DFT results

Mo2 Nb1 Se6, neutral selenium vacancy defect (VSe) (next to 1 Mo and 2 Nb) in a sheet, simulation box of 27 atoms | HSE06 (remark: doubtful) | ionization energy 5.73 eV